Q: What does r²SCAN give for a Sm2O2Se(10-10) slab (space group No. 164) (outermost layer half a plane of Se, subsurface SmO)?
A: The outward relaxation of surface Se atoms relative to the slab center is 0.15 Å.

Task: estimate the r²SCAN result for an ordered AlAs0.5P0.5(112) slab (space group No. 115) (outermost layer Al2AsP, subsurface Al2AsP).
Answer: outward relaxation of surface Al atoms relative to the slab center -0.45 Å, outward relaxation of surface As atoms relative to the slab center 0.25 Å and outward relaxation of surface P atoms relative to the slab center 0.12 Å

Task: estimate the r²SCAN result for a langasite-type Sr3Ga3TaSi2O14(10-10) slab (outermost layer O, subsurface Sr).
Answer: outward relaxation of surface O atoms relative to the slab center -0.14 Å

Q: What does r²SCAN give for the (001) surface of Gd2US5 (space group Pnma) (ending in S over S and 2 S)?
A: The outward relaxation of surface S atoms relative to the slab center is -0.09 Å.

Q: What does r2SCAN+rVV10 give for the (001) surface of Cd2Sn2SbP3 (space group C2) (ending in half a plane of Sb over Cd)?
A: The outward relaxation of surface Sb atoms relative to the slab center is -0.23 Å.

Task: estimate the r2SCAN+rVV10 result for a B1 BaTe(210) slab (outermost layer half a plane of BaTe, subsurface BaTe).
Answer: outward relaxation of surface Ba atoms relative to the slab center -0.12 Å and outward relaxation of surface Te atoms relative to the slab center 0.01 Å

Task: estimate the r²SCAN result for the (100) surface of CaBiO(PO4) (space group P-1) (ending in BiO2 over O).
Answer: outward relaxation of surface O atoms relative to the slab center -0.06 Å and outward relaxation of surface Bi atoms relative to the slab center -0.14 Å

Task: estimate the r²SCAN result for a Zn3(AsO4)2(011) slab (space group No. 14) (outermost layer O (out of AsO), subsurface Zn, O, As (out of AsO) and O).
Answer: outward relaxation of surface O atoms relative to the slab center -0.15 Å

Q: What does r²SCAN give for a Bi2FeSbO8(110) slab (space group No. 65) (outermost layer half a plane of Bi, subsurface 2 O)?
A: The outward relaxation of surface Bi atoms relative to the slab center is -0.32 Å.

Q: What does r²SCAN give for the (120) surface of SrB2S4 (space group P21/c) (ending in 2 S over SrS)?
A: The outward relaxation of surface S atoms relative to the slab center is 0.07 Å.

Task: estimate the r2SCAN+rVV10 result for a GdTe(100) slab (space group No. 225) (outermost layer GdTe, subsurface GdTe).
Answer: outward relaxation of surface Gd atoms relative to the slab center -0.17 Å and outward relaxation of surface Te atoms relative to the slab center 0.19 Å

Q: What does r2SCAN+rVV10 give for a K3Ta2S11(001) slab (space group No. 15) (outermost layer KS (out of KS2), subsurface S (out of KS2), K, 2 S, KS, Ta2S2, 2 S, 4 S, 2 S, Ta2S2, KS, 2 S, K, KS2, KS2 and K)?
A: The outward relaxation of surface S atoms relative to the slab center is -0.05 Å and the outward relaxation of surface K atoms relative to the slab center is -0.89 Å.

Q: What does r²SCAN give for the (11-21) surface of LaRh3Ga2 (space group P6/mmm) (ending in half a plane of Rh over LaRh2Ga2)?
A: The outward relaxation of surface Rh atoms relative to the slab center is -0.55 Å.

Q: What does r²SCAN give for a δ′-NbN(10-11) slab (outermost layer half a plane of N, subsurface Nb)?
A: The outward relaxation of surface N atoms relative to the slab center is -0.23 Å.

Task: estimate the r²SCAN result for a Ta2Co2AlSb(001) slab (space group No. 122) (outermost layer half a plane of Co, subsurface Ta2AlSb).
Answer: outward relaxation of surface Co atoms relative to the slab center 0.02 Å

Q: What does r2SCAN+rVV10 give for an ordered Sn0.2Ge0.8Te(001) slab (space group No. 71) (outermost layer half a plane of SnTe, subsurface Ge)?
A: The outward relaxation of surface Sn atoms relative to the slab center is -0.22 Å and the outward relaxation of surface Te atoms relative to the slab center is -0.11 Å.

Task: estimate the r²SCAN result for an α-TiAu(001) slab (outermost layer Au, subsurface Ti).
Answer: outward relaxation of surface Au atoms relative to the slab center 0.04 Å

Task: estimate the r²SCAN result for a SiO2(10-10) slab (space group No. 182) (outermost layer half a plane of O, subsurface Si2O).
Answer: outward relaxation of surface O atoms relative to the slab center -0.94 Å

Q: What does r²SCAN give for a BaFeN2(010) slab (space group No. 64) (outermost layer Fe, subsurface 2 N)?
A: The outward relaxation of surface Fe atoms relative to the slab center is -0.31 Å.

Task: estimate the r2SCAN+rVV10 result for a VF5(001) slab (space group No. 62) (outermost layer F, subsurface F and 2 F).
Answer: outward relaxation of surface F atoms relative to the slab center -0.02 Å

Q: What does r²SCAN give for a LaPd2Si2(001) slab (space group No. 139) (outermost layer half a plane of La, subsurface Si)?
A: The outward relaxation of surface La atoms relative to the slab center is -0.24 Å.

Task: estimate the r²SCAN result for a Ba3Al2Sn2(013) slab (space group No. 71) (outermost layer Ba, subsurface Al).
Answer: outward relaxation of surface Ba atoms relative to the slab center -0.20 Å

Q: What does r2SCAN+rVV10 give for a Ba2BiInS5(010) slab (space group No. 36) (outermost layer S, subsurface S)?
A: The outward relaxation of surface S atoms relative to the slab center is -0.10 Å.

Task: estimate the r²SCAN result for a CaY5Se6(001) slab (space group No. 12) (outermost layer half a plane of CaY2, subsurface 3 Se).
Answer: outward relaxation of surface Y atoms relative to the slab center -0.25 Å and outward relaxation of surface Ca atoms relative to the slab center -0.03 Å

Task: estimate the r²SCAN result for a CaCu(001) slab (space group No. 11) (outermost layer Ca, subsurface Cu).
Answer: outward relaxation of surface Ca atoms relative to the slab center -0.16 Å

Q: What does r2SCAN+rVV10 give for the (110) surface of Ba8PdO2 (space group C2/m) (ending in Ba over Ba and O)?
A: The outward relaxation of surface Ba atoms relative to the slab center is -0.11 Å.

Task: estimate the r²SCAN result for the (10-1) surface of AgRhF6 (space group P-1) (ending in F over 2 F).
Answer: outward relaxation of surface F atoms relative to the slab center 0.11 Å

Task: estimate the r2SCAN+rVV10 result for a Ba6Te2Se3S(100) slab (space group No. 12) (outermost layer Ba2TeSe, subsurface Ba2SeS).
Answer: outward relaxation of surface Te atoms relative to the slab center 0.11 Å and outward relaxation of surface Se atoms relative to the slab center -0.12 Å

Task: estimate the r²SCAN result for a Ni2Ga3(10-10) slab (space group No. 164) (outermost layer half a plane of Ga, subsurface NiGa).
Answer: outward relaxation of surface Ga atoms relative to the slab center -0.07 Å

Task: estimate the r2SCAN+rVV10 result for an ordered CdTe0.875Se0.125(110) slab (space group No. 216) (outermost layer half a plane of Cd4Te4, subsurface Cd4Te3Se).
Answer: outward relaxation of surface Te atoms relative to the slab center 0.18 Å

Task: estimate the r²SCAN result for a RhSiTe(010) slab (space group No. 14) (outermost layer Si, subsurface Te).
Answer: outward relaxation of surface Si atoms relative to the slab center -0.12 Å

Q: What does r²SCAN give for the (100) surface of AgF (space group Pm-3m) (ending in half a plane of F over Ag)?
A: The outward relaxation of surface F atoms relative to the slab center is -0.36 Å.